Calculated properties

[PBEsol] L12 MnPt3: electronic density of states near the Fermi level (within about 0.4 eV) = 0.861 states/eV per atom, degree of spin polarisation around EF = 38.52 %, max. atomic spin moment ms = 3.778 μ_B; vs expt.: ordered moment 3.6 μB (Cu3Au type, for Mn, 77 K, neutron diffraction and magnetization)
[r2SCAN+SOC] D024 TiPt3 [P6_3/mmc, no. 194], Bi replacing Pt (site 1 of 2), 1 in 24: electronic density of states near the Fermi level (within about 0.4 eV) = 0.572 states/eV per atom
[rev-vdW-DF2] Cu3Si2 [R-3m, no. 166], neutral Si on the Cu site (next to 6 Cu and 6 Si), 35-atom cell, Si-rich (remark: doubtful: it includes the strain energy of another functional's geometry): energy of formation = 1.3 eV
[HSE06+D3(BJ)] Zr3VSe8 [R-3m, no. 166], two-dimensional crystal, 1 layer (remark: doubtful: the cells may be in different spin or electronic states, so their differences needn't come from the stated change): magnetic moment = 0.1 μB per atom
[LDA] RbK2Cl3 [Immm, no. 71], (010) facet, 9.5 Å film: calculated minimum direct band gap = 4.676 eV
[r2SCAN+rVV10] ReSeTe [F-43m, no. 216]: mean atomic volume = 22 Å³ per atom
[r2SCAN] Cs2KRbMg2Cd2Sb4 [Fmm2, no. 42]: me* = 0.17 m_e
[PET-MAD-S 1.6 (machine-learned potential)] Zn2SiF8 [C2/m, no. 12], (100) facet, 8.7 Å film: γ_surf = 0.6 J m-2
[HSE06] Cs2RbI3 [Immm, no. 71], (100) facet, 5.3 Å film: nearest-neighbor distance averaged over all atoms = 3.612 Å, z_max − z_min of the slab's atomic positions = 2.654 Å, shortest interatomic distance = 3.524 Å
[r2SCAN] 1T-tantalum disulfide, Na replacing Ta, 25% Na: electronic density of states near the Fermi level (within about 0.4 eV) = 0.193 states/eV per atom
[r2SCAN] KIBr6 [P-1, no. 2], neutral vacant Br site (next to 1 I), 24-atom cell: total magnetization of the cell = 1 μ_B, max. atomic spin moment ms = 0.448 μ_B
[MS0] Ca2Pd2Cu4P5 [I4/mmm], neutral Ca vacancy, 26-atom cell: electronic density of states near the Fermi level (within about 0.4 eV) = 0.347 states/eV per atom
[vdW-DF2] Pb2SnSTe2 [P-3m1], (11-20) surface, 6.6 Å film: E_vac − EF = 4.3 eV
[r2SCAN+rVV10] CuZnP2O7 [C2, no. 5], F replacing O (site 1 of 4), 1 in 28 (remark: doubtful: the cell's symmetry or starting geometry may have kept it from a lower structure): max. atomic spin moment ms = 0.600 μ_B
[r2SCAN] Rb2AgAuH6 [I4/mmm, no. 139]: mean atomic volume = 16 Å³ per atom
[MS0] Hg4SSe3 [Pmm2, no. 25], neutral Se on the S site, 32-atom cell, from the pure elements (remark: doubtful: it includes the strain energy of another functional's geometry): energy of formation = -0.2 eV